{"compound": "hexagonal GdCo5", "space_group": "P6/mmm", "method": "PBEsol", "remark": "not the ground state", "N(E) within ~0.4 eV of E_F [states/eV per atom]": 1.485, "spin polarization around the Fermi energy [%]": -64.93, "largest atomic spin magnetic moment [Bohr magnetons]": 6.763}